Calculated properties

At the rev-vdW-DF2 level, the reaction PtCl2(CO)* → PtCl2* + CO* on Si-terminated PtSi(011) (axes b < a < c) shows a TS Pt···C distance (bond cleavage) of 3.65 Å, a TS imaginary mode frequency with a frozen slab (absolute value) of 35 cm^-1, a net QTAIM charge on the adsorbate in the transition state of -1.26 e and a ZPE correction to Ea,fwd of -0.08 eV.